MACE-MPA-0 (machine-learned potential) run on HFeSe₂ (Pnnm), (100) biaxial strain, ε = +1.5% finished: strain energy per atom = 2.482 meV per atom, average in-plane normal stress (+ tensile, − compressive) = 1.769 GPa
optB88-vdW run on WSnS₂Se₂ (P2/m), P = 2 GPa finished: density of states within about 0.2 eV of the Fermi energy = 0.399 states/eV per atom